rhombohedral WSiC2(11-20) slab (R3m), 9.3-Å-thick slab by GGA-PBEsol (remark: doubtful: it includes the strain energy of another functional's geometry) => surface energy 2.20 J/m2
orthorhombic ordered Zr0.5Ti0.5Si(100) slab (Pmn2_1), 5.6-Å-thick slab by rev-vdW-DF2 (remark: doubtful: it includes the strain energy of another functional's geometry) => surface energy 2.05 J/m2
Ti3Pd5 (P4/mmm), (110) surface, 11.7 Å film by PET-OMAD-S (machine-learned potential) => surface energy 1.61 J/m2
rhombohedral sodium niobium oxide(11-20) slab (R3c), 5.4-Å-thick slab by PET-OMat-S (machine-learned potential) => surface energy 0.60 J/m2
Ta2O5 (Pmmn), (010) surface, 19.5 Å film by RPBE (remark: doubtful: it includes the strain energy of another functional's geometry) => surface energy 0.39 J/m2
orthorhombic ordered PdGe0.5Si0.5(100) slab (Pmn2_1), 5.2-Å-thick slab by PET-OMAD-S (machine-learned potential) => surface energy 1.36 J/m2
ZrNiSi2 (Pmn21), (010) surface, 11.4 Å film by LDA => surface energy 2.55 J/m2
Au2Cu2InSn (I4mm), (100) surface, 4.0 Å film by GGA-PBE (remark: doubtful: it includes the strain energy of another functional's geometry) => surface energy 0.76 J/m2
B2NP (R3m), (11-20) surface, 8.7 Å film by r²SCAN (remark: doubtful: it includes the strain energy of another functional's geometry) => surface energy 0.44 J/m2
monoclinic CuNi(100) slab (C2/m), 4.0-Å-thick slab by MEAM (force field) => surface energy 1.32 J/m2
BaSrBiCl (P4/mmm), (110) surface, 6.6 Å film by PBE+D3(BJ) (remark: doubtful: it includes the strain energy of another functional's geometry) => surface energy 0.33 J/m2
monoclinic ordered Sn0.5Ge0.5O2(001) slab (P2/c), 10.1-Å-thick slab by r²SCAN (remark: doubtful: it includes the strain energy of another functional's geometry) => surface energy 1.80 J/m2
rhombohedral SnCdSeTe(11-20) slab (R3m), 8.5-Å-thick slab by LDA (remark: doubtful: it includes the strain energy of another functional's geometry) => surface energy 0.39 J/m2
Cu2Sb (P4/nmm), (001) surface, 12.3 Å film by PET-OMat-S (machine-learned potential) => surface energy 0.56 J/m2
rhombohedral SnPbTe2(11-20) slab (R-3m), 9.0-Å-thick slab by CHGNet 0.3.0 (machine-learned potential) => surface energy 0.12 J/m2
cubic dicopper oxide(111) slab (Pn-3m), 7.3-Å-thick slab by GGA-PBEsol => surface energy 0.93 J/m2
β-caesium chloride(001) slab, 13.8-Å-thick slab by PBE+D3 => surface energy 0.22 J/m2
B2 RuTi(110) slab, 4.4-Å-thick slab by PET-OMAD-S (machine-learned potential) => surface energy 2.42 J/m2
tetragonal AlCoRhTi(110) slab (P4mm), 8.5-Å-thick slab by GGA-PBEsol => surface energy 1.86 J/m2
NaCrSe2 (R-3m), (11-20) surface, 5.6 Å film by r²SCAN => surface energy 0.81 J/m2
monoclinic ordered Mg0.4Cd0.4Hg0.2Te0.2Se0.8(100) slab (C2), 14.5-Å-thick slab by GGA-PBEsol (remark: doubtful: the cells may differ in a second way, such as a distortion that only some of them made, so their differences needn't come from the stated change) => surface energy 0.65 J/m2
Ag3In (P-6m2), (11-20) surface, 9.2 Å film by revPBE => surface energy 0.54 J/m2
monoclinic NbTaO5(010) slab (P2_1/m), 3.8-Å-thick slab by GGA-PBEsol => surface energy 0.60 J/m2
C49 hafnium disilicide(001) slab (Cmcm), 9.1-Å-thick slab by BLYP (remark: doubtful: it includes the strain energy of another functional's geometry) => surface energy 0.90 J/m2
fct iron platinum(110) slab, 9.5-Å-thick slab by GGA-PBE (remark: doubtful: it includes the strain energy of another functional's geometry) => surface energy 2.29 J/m2
trigonal calcium digermanide(11-20) slab (P-3m1), 18.3-Å-thick slab by rev-vdW-DF2 (remark: doubtful: it includes the strain energy of another functional's geometry) => surface energy 0.83 J/m2
trigonal AlBN2(11-20) slab (P3m1), 7.1-Å-thick slab by GGA-PBEsol (remark: doubtful: it includes the strain energy of another functional's geometry) => surface energy 0.96 J/m2
orthorhombic ordered Zr0.5Ti0.5N(010) slab (Pmmn), 6.7-Å-thick slab by GGA-PBEsol (remark: doubtful: it includes the strain energy of another functional's geometry) => surface energy 1.52 J/m2
ε-SnCu3(100) slab (Pmmn), 8.5-Å-thick slab by GGA-PBEsol => surface energy 1.09 J/m2
Pb3Sn (P63/mmc), (0001) surface, 8.5 Å film by PW91 (remark: doubtful: it includes the strain energy of another functional's geometry) => surface energy 0.35 J/m2
2H-gold(0001) slab, 17.0-Å-thick slab by EAM (force field) => surface energy 0.78 J/m2; vs expt.: Au (Fm-3m): mean surface energy 1.4 J/m² (solid-vapor)
Mg2SSe (R-3m), (11-20) surface, 3.8 Å film by GGA-PBEsol => surface energy 0.65 J/m2